Compound	Symmetry	Theory	Remark	Energy of mixing from FeSn and RuSn in the P6/mmm structure [meV/atom]
FeRu$_2$Sn$_3$	Imma, #74	DFT-HSE06	doubtful: it includes the strain energy of another functional's geometry	-179.3